1. tetragonal ordered Cd₀.₅Zn₀.₅I₂ in P-4m2, tetragonal, substitutional Te impurity at the I site (next to 2 Cd), sublattice concentration 1/16: r2SCAN+D3(BJ) substitution energy E_sub 1.80 eV